Computed values

InZr₄Hf₃ (Pmm2) | MACE-MPA-0 (machine-learned potential) | GH 38.79 GPa | E_VRH 102.8 GPa
Ge₃Si (P4̄m2) | PBEsol | GH 53.31 GPa | E_VRH 129.2 GPa | c11 153.7 GPa | c12 22.46 GPa | c13 48.51 GPa
VNbTiN₃ (Imm2) | SevenNet-l3i5 (machine-learned potential) | GH 102.9 GPa | E_VRH 278.6 GPa | Poisson's ratio (Voigt–Reuss–Hill average) 0.354 | vL (polycrystal) 8.312 km s⁻¹ | vt (polycrystal) 3.948 km s⁻¹ | Debye temperature from elastic constants 617.9 K
Fe₄HgCaO₈ (R3m) | PET-OMat-S (machine-learned potential) | GH 50.28 GPa | E_VRH 132.8 GPa | c11 199.1 GPa | c12 90.79 GPa | c13 82.79 GPa | c33 198.0 GPa
NbTaNa₂O₆ (P4/m) | MACE-MPA-0 (machine-learned potential) | GH 100.6 GPa | E_VRH 240.6 GPa | c11 213.2 GPa | c12 68.97 GPa | c13 64.78 GPa | c33 405.5 GPa
Mg2HfSiO6 (R3) | MACE-MPA-0 (machine-learned potential) | GH 87.67 GPa | E_VRH 219.7 GPa | c11 319.2 GPa | c12 116.8 GPa | c13 63.51 GPa | c33 236.1 GPa
B4 zinc oxide | rigid-ion Morse (force field) | GH 39.18 GPa | E_VRH 108.2 GPa | c11 213.2 GPa | c12 140.1 GPa | c13 121.1 GPa | c33 178.0 GPa; vs experimental value: shear modulus 46.3 GPa (wurtzite, single crystal, 298 K, Hill average from single-crystal constants, ultrasonic pulse), Young's modulus 123.5 GPa (ceramic, pore-free), C11 207 GPa (hexagonal, single crystal, 293 K, ultrasonic), C12 120 GPa (zincite, single crystal, 298 K), C13 106.1 GPa (hexagonal), C33 209.5 GPa (wurtzite, 298 K)
InBiC3N6 (R3c) | MACE-MPA-0 (machine-learned potential) | GH 16.47 GPa | E_VRH 45.61 GPa | c11 61.63 GPa | c12 47.88 GPa | c13 58.31 GPa | c33 240.2 GPa